{"compound": "bare Rh(111)", "system": "ordered monolayer of the carboxylic acid C3H6O2 (R-COOH → RCOO* + ½ H2, R = ethyl), 5.36 molecules per nm², 1 per cell", "method": "r²SCAN+rVV10 on rev-vdW-DF2 geometries", "remark": "this kind of calculation missed its lab check; such changes were mostly too negative", "change in work function on coating [eV]": -1.63}
{"compound": "bare Ir(111)", "system": "ordered monolayer of the carboxylic acid C5H10O2 (R-COOH → RCOO* + ½ H2, R = butyl), 5.24 molecules per nm², 1 per cell", "method": "rev-vdW-DF2", "remark": "this kind of calculation missed its lab check; such changes were mostly too negative", "change in work function on coating [eV]": -2.34}
{"compound": "unfunctionalized MgO(100)", "system": "ordered monolayer of the amine C10H6F17N (R-NH2 → RNH2*, R = 1H,1H,2H,2H-perfluorodecyl), 3.25 molecules per nm², 2 per cell", "method": "BEEF-vdW on rev-vdW-DF2 geometries", "remark": "this kind of calculation missed its lab check; such changes were mostly too negative", "change in work function on coating (the step in the vacuum level, with no band bending) [eV]": -0.78}
{"compound": "bare anatase TiO2(101)", "system": "ordered monolayer of the carboxylic acid C7HF5O2 (R-COOH → RCOO* + H*, R = pentafluorophenyl, H* on a surface anion), 3.45 molecules per nm², 2 per cell", "method": "BEEF-vdW on rev-vdW-DF2 geometries", "remark": "this kind of calculation missed its lab check; such changes were mostly too negative", "change in work function on coating (the step in the vacuum level, with no band bending) [eV]": 0.10}
{"compound": "bare monoclinic ZrO2(-111)", "system": "ordered monolayer of the carboxylic acid C13H23F3O2 (R-COOH → RCOO* + H*, R = 12,12,12-trifluorododecyl, H* on a surface anion), 4.51 molecules per nm², 2 per cell", "method": "rev-vdW-DF2", "remark": "this kind of calculation missed its lab check; such changes were mostly too negative", "change in work function on coating (the step in the vacuum level, with no band bending) [eV]": 1.43}
{"compound": "bare tetragonal SrTiO3(001), SrO-ended", "system": "ordered monolayer of the phosphonic acid C4H11O3P (R-PO(OH)2 → RPO3H* + H*, R = butyl, H* on a surface anion), 4.95 molecules per nm², 3 per cell", "method": "optB88-vdW on rev-vdW-DF2 geometries", "remark": "this kind of calculation missed its lab check; such changes were mostly too negative", "change in work function on coating (the step in the vacuum level, with no band bending) [eV]": 2.00}
{"compound": "adsorbate-free rutile-type SnO2(110)", "system": "ordered monolayer of the carboxylic acid C12H24O3 (R-COOH → RCOO* + H*, R = 11-hydroxyundecyl, H* on a surface anion), 2.33 molecules per nm², 1 per cell", "method": "optB88-vdW on rev-vdW-DF2 geometries", "remark": "this kind of calculation missed its lab check; sensitive to the slab's thickness; such changes were mostly too negative", "change in work function on coating (the step in the vacuum level, with no band bending) [eV]": -1.78}
{"compound": "unfunctionalized NiAl(110)", "system": "ordered monolayer of the carboxylic acid C12H24O3 (R-COOH → RCOO* + ½ H2, R = 11-hydroxyundecyl), 3.46 molecules per nm², 2 per cell", "method": "r²SCAN+rVV10 on rev-vdW-DF2 geometries", "remark": "this kind of calculation missed its lab check; such changes were mostly too negative", "change in work function on coating [eV]": -1.91}
{"compound": "hydroxylated α-Al2O3(0001), with 15.3 bridging OH per nm²", "system": "ordered monolayer of the silanetriol C6H3F5O3Si (O-H* + R-Si(OH)3 → O-Si(OH)2R* + H2O, R = pentafluorophenyl), 2.56 molecules per nm², 1 per cell", "method": "optB88-vdW on rev-vdW-DF2 geometries", "remark": "this kind of calculation missed its lab check; such changes were mostly too negative; the silanes aren't cross-linked", "change in work function on coating (the step in the vacuum level, with no band bending) [eV]": 2.13}
{"compound": "bare β-Ga2O3(010)", "system": "ordered monolayer of the sulfonic acid C6H6O3S (R-SO3H → RSO3* + H*, R = phenyl, H* on a surface anion), 2.91 molecules per nm², 2 per cell", "method": "optB88-vdW on rev-vdW-DF2 geometries", "remark": "this kind of calculation missed its lab check; such changes were mostly too negative", "change in work function on coating (the step in the vacuum level, with no band bending) [eV]": -0.85}
{"compound": "clean Cu(100)", "system": "ordered monolayer of the alkyne C12H5F17 (R-C≡CH → RCC* + ½ H2, R = 1H,1H,2H,2H-perfluorodecyl), 2.63 molecules per nm², 1 per cell", "method": "BEEF-vdW on rev-vdW-DF2 geometries", "remark": "this kind of calculation missed its lab check; such changes were mostly too negative", "change in work function on coating [eV]": 0.26}
{"compound": "α-quartz SiO2(0001) with 9.7 geminal silanols per nm²", "system": "ordered monolayer of the silanetriol C6H3F5O3Si (O-H* + R-Si(OH)3 → O-Si(OH)2R* + H2O, R = pentafluorophenyl), 3.25 molecules per nm², 2 per cell", "method": "optB88-vdW on rev-vdW-DF2 geometries", "remark": "this kind of calculation missed its lab check; such changes were mostly too negative; the silanes aren't cross-linked; includes a rearrangement of the surface", "change in work function on coating (the step in the vacuum level, with no band bending) [eV]": 0.34}
{"compound": "bare wurtzite ZnO(10-10)", "system": "ordered monolayer of the sulfonic acid C4H10O3S (R-SO3H → RSO3* + H*, R = butyl, H* on a surface anion), 2.39 molecules per nm², 2 per cell", "method": "rev-vdW-DF2", "remark": "this kind of calculation missed its lab check; such changes were mostly too negative", "change in work function on coating (the step in the vacuum level, with no band bending) [eV]": 0.15}
{"compound": "(111) face of Ge with one Ge–H bond per top-layer atom", "system": "ordered monolayer of the alkyne C20H38 (Ge-H* + R-C≡CH → Ge-CH=CHR*, R = octadecyl), 4.81 molecules per nm², 2 per cell", "method": "optB88-vdW on rev-vdW-DF2 geometries", "remark": "this kind of calculation missed its lab check; such changes were mostly too negative", "change in work function on coating (the step in the vacuum level, with no band bending) [eV]": -1.09}
{"compound": "adsorbate-free rutile-type GeO2(110)", "system": "ordered monolayer of the thiol C8H18S (R-SH → RS* + H*, R = octyl, H* on a surface anion), 4.2 molecules per nm², 3 per cell", "method": "r²SCAN+rVV10 on rev-vdW-DF2 geometries", "remark": "this kind of calculation missed its lab check; sensitive to the slab's thickness; such changes were mostly too negative; not every molecule is bonded to the surface; protons moved, so the layer isn't quite the equation's product", "change in work function on coating (the step in the vacuum level, with no band bending) [eV]": -1.74}
{"compound": "unfunctionalized AlN(10-10)", "system": "ordered monolayer of the phosphonic acid C7H9O3P (R-PO(OH)2 → RPO3H* + H*, R = benzyl, H* on a surface anion), 2.59 molecules per nm², 2 per cell", "method": "optB88-vdW on rev-vdW-DF2 geometries", "remark": "this kind of calculation missed its lab check; such changes were mostly too negative; protons moved, so the layer isn't quite the equation's product", "change in work function on coating (the step in the vacuum level, with no band bending) [eV]": 0.46}